* monoclinic GeH2At2 (C2/m): r²SCAN+rVV10 hole mass (along a) 0.73 m_e, hole mass (along b) 0.73 m_e
* SmMnO3 (Pnma): r²SCAN+U hole mass (along b) 2.0 m_e, hole mass (along a) 2.5 m_e, hole mass (along c) 3.7 m_e
* CdPd2(PO4)2 (Fddd): r2SCAN meta-GGA hole mass (along b) 1.1 m_e, hole mass (along a) 2.9 m_e, hole mass (along c) 16 m_e
* tetragonal NpCoRb2O6 (I4/mmm): r²SCAN+U hole mass (in the ab plane) 1.5 m_e
* monoclinic TlLiHPO3 (C2): r²SCAN+rVV10 hole mass (along c) 1.5 m_e, hole mass (along b) 2.5 m_e, hole mass (normal to the bc plane) 7.6 m_e
* trigonal barium zincate (P3121): r2SCAN meta-GGA hole mass (in the ab plane) 3.8 m_e, hole mass (along c) 4.4 m_e
* triclinic C7H3OClF2 (P-1): r²SCAN+rVV10 hole mass (at 19° from the normal to the ac plane) 1.9 m_e, hole mass (at 14° from a) 3.2 m_e
* TiGeO3 (R-3): r²SCAN+U+rVV10 hole mass (in the ab plane) 0.52 m_e, hole mass (along c) 0.87 m_e
* triclinic C7H6BFO2 (P-1): r²SCAN+rVV10 hole mass (at 3° from a) 1.3 m_e, hole mass (at 14° from b) 11 m_e, hole mass (at 7° from the normal to the ab plane) 15 m_e
* monoclinic SnCdCu2SeS3 (Cm): r2SCAN meta-GGA hole mass (along b) 0.80 m_e, hole mass (at 23° from the normal to the bc plane) 1.0 m_e, hole mass (at 23° from c) 1.2 m_e
* tetragonal OsTl2Br6 (I4/mmm): r²SCAN+rVV10 hole mass (in the ab plane) 1.9 m_e
* matlockite-type calcium hydride bromide: r²SCAN+rVV10 hole mass (in the ab plane) 2.7 m_e, hole mass (along c) 0.47 m_e
* monoclinic GaInSe3 (Cc): r²SCAN+rVV10 hole mass (at 2° from the normal to the ab plane) 0.25 m_e, hole mass (at 2° from a) 2.2 m_e, hole mass (along b) 2.4 m_e
* orthorhombic Ta2Rb4S11 (Pca21): r²SCAN+rVV10 hole mass (along b) 4.2 m_e, hole mass (along c) 21 m_e, hole mass (along a) 29 m_e
* orthorhombic InMgCl3 (Pnma): r²SCAN+rVV10 hole mass (along a) 0.68 m_e, hole mass (along b) 1.4 m_e, hole mass (along c) 7.4 m_e
* orthorhombic CaSb3F15 (P212121): r2SCAN meta-GGA hole mass (along b) 4.9 m_e, hole mass (along c) 19 m_e, hole mass (along a) 23 m_e
* monoclinic Ga3Ba3N5 (C2/c): r2SCAN meta-GGA hole mass (at 8° from the normal to the ab plane) 2.1 m_e, hole mass (along b) 2.2 m_e, hole mass (at 8° from a) 6.2 m_e
* rhombohedral ErCsS2 (R-3m): r²SCAN+rVV10 hole mass (in the ab plane) 0.65 m_e, hole mass (along c) 4.9 m_e
* monoclinic C3H5N5O (P21/c): r²SCAN+rVV10 hole mass (along b) 1.5 m_e, hole mass (at 27° from the normal to the bc plane) 2.7 m_e, hole mass (at 8° from [10−1]) 4.2 m_e
* monoclinic CrInCl4 (C2/c): r²SCAN+U+rVV10 hole mass (at 8° from [101]) 1.2 m_e, hole mass (along b) 2.3 m_e, hole mass (at 18° from [10−1]) 5.7 m_e
* trigonal CuLuSeS (P3m1): r2SCAN meta-GGA hole mass (in the ab plane) 0.56 m_e, hole mass (along c) 1.1 m_e
* triclinic EuLiAs2O7 (P1): r2SCAN meta-GGA hole mass (at 19° from [101]) 3.4 m_e, hole mass (at 19° from [01−1]) 6.7 m_e, hole mass (at 4° from [1−1−1]) 36 m_e
* monoclinic PuNp2Na3Se6 (C2/m): r²SCAN+rVV10 hole mass (along b) 1.1 m_e, hole mass (along a) 1.2 m_e, hole mass (normal to the ab plane) 34 m_e
* triclinic CaICl2 (P-1): r²SCAN+rVV10 hole mass (at 2° from a) 1.4 m_e, hole mass (at 3° from b) 8.2 m_e